Computed values

| compound | functional | remark | CBM of SiO2 above the VBM of Si [eV] |
|---|---|---|---|
| SiO2 on a Si(001) substrate | r2SCAN with dielectric-dependent hybrid r2SCAN band edges | a learned potential made the glass; doubtful; this method missed its lab check | 4.21 |